Computed values

H$_2$O + Si(OH)(GeH$_3$)(SiH$_3$)$_2$ reaction yielding Si(OH)$_2$(GeH$_3$)(SiH$_3$) + SiH$_4$ in water, undissociated solutes at 1 mol L⁻¹ in pure water, no explicit solvent molecules
functional: r2SCAN-D4/SMD//B3LYP-D4
remark: checked against only a few measurements
G(products) − G(reactants) at 25 °C: -93.1 kJ mol⁻¹

PZT 50/50 (space group R3m, #160), $\mathrm{Cu_{Pb}}$, substitutional site 3a, coordination number 9 with O ligands, mean bond length at the site 2.77 Å
functional: r2SCAN with HSE06 band edges
remark: a further charge may be stable; this method missed its lab check
most positive stable charge: 1 e

electron-induced heterolytic cleavage InBr$_3$(C$_2$H$_4$) → InBr$_2$(C$_2$H$_4$)⁺ + Br⁻ in the gas phase
functional: ωB97M-V//ωB97X-D3(BJ)
remark: not checked against measurements
thermochemical onset at 0 K: 7.08 eV

C (space group Fd-3m), Br on C's site
functional: DD-RSH-CAM
d$_{NN}$(Br–C) at q = 0: 1.82 Å
Br displacement from the ideal lattice site, charge state 0: 0.31 Å
d$_{NN}$(Br–C) at q = -1: 1.82 Å
Br displacement from the ideal lattice site, charge state -1: 0.35 Å

beta-Ga2O3 (space group C2/m), C on O's site next to Si on Ga's site, in its lowest form at each charge
functional: DD-r2SCAN
remark: the supercell may bias an open shell's anisotropy; not checked against measurements
strain derivative of the formation energy in charge state 0 under tensile biaxial strain in the (001) plane: -74 meV/%
strain derivative of the defect formation energy under uniaxial tension along [100], charge state 0: -10 meV/%

amorphous SiO2 with 4.1 OH per nm², Mo(CO)6 adsorbed on a full inhibitor layer of pivalic acid (bound by tBuCOOH + OH* → C5H9O2* + H2O; 2.8 per nm²), 1.45 nm² cell
functional: rev-vdW-DF2//r2SCAN+rVV10
remark: not checked against measurements; one patch of a glass that a learned potential made; the slab has a lower form
adsorption energy for molecular (undissociated) adsorption, negative if favorable: -0.48 eV

amorphous indium-gallium oxide (1:2 In:Ga), In atom (neighbours O at 2.11, 2.17 and 2.23 Å; H at 2.11 Å; nearest metal Ga at 3.19 Å; 2.07 Å from the defect) with the most spin in its sphere at an O vacancy holding one H (charge 0; as H on metal; the missing O was bonded to 1 In and 3 Ga; nearest metals Ga at 2.1 Å, In at 2.1 Å, Ga at 2.3 Å, Ga at 2.4 Å and Ga at 3.3 Å)
functional: HSE06 on r2SCAN geometries
remark: not checked against measurements; a learned potential made the glass; this method's Ga and In couplings were 30 to 70% too small in two measured radicals; the isotropic part lacks core polarization; this form is never the stable one in HSE06
¹¹⁵In isotropic hyperfine coupling constant: 7052 MHz
¹¹⁵In A-tensor principal value (smallest by absolute value): 6971 MHz
¹¹⁵In hyperfine coupling tensor principal component (intermediate in magnitude): 6972 MHz
largest-magnitude principal value of the ¹¹⁵In hyperfine tensor: 7214 MHz

isolated neutral Al–Sb atom pair, lowest-energy state found, classical scattering from the repulsive branch, as a function of c.m. collision energy
functional: scalar-relativistic MP2
remark: not checked against measurements; the basis may hold a barely bound electron too tightly
diffusion cross-section Q⁽¹⁾ at E = 3000 eV: 0.566 Å²

NiAs-type RhBi (space group P6$_3$/mmc, #194), r2SCAN-optimized geometry
functional: r2SCAN + SOC
remark: the lattice has imaginary phonons at 295 K in one or more functionals
mean Fermi velocity v$_F$: 6.79 ×10⁵ m/s

Nb_Mo in free-standing monolayer 2H-MoS$_2$ under 2% biaxial compressive strain
functional: rev-vdW-DF2
remark: a lower bound, as the guest's own compounds aren't counted; not checked against measurements
formation energy of the neutral defect under Mo-rich conditions, with μ_Nb referenced to bcc Nb: -0.07 eV
formation energy of the neutral defect under S-rich conditions, with μ_Nb referenced to bcc Nb: -2.71 eV

H loss from cyclo[CH$_2$CH$_2$CH$_2$CH$_2$CH]* to the surface, giving cyclo[CH$_2$CH$_2$CH$_2$CHCH]* + H*, on Ru(10-11)
functional: rev-vdW-DF2
C-H bond length in the transition state (breaking bond): 1.50 Å
ν‡ (magnitude of the imaginary frequency, fixed slab): 814 cm^-1
transition-state net Bader charge of the adsorbate: -0.20 e
zero-point energy correction to the forward activation energy: -0.09 eV

SiFCH$_3$ on MnP-type RhSi(011), Si-terminated, in the b < a < c axis setting
functional: rev-vdW-DF2
shortest Si-Rh distance (adsorbate Si, surface Rh): 2.34 Å
C–H bond distance in the adsorbate: 1.10 Å
C–Si bond distance in the adsorbate: 1.87 Å
Si–F bond distance in the adsorbate: 1.63 Å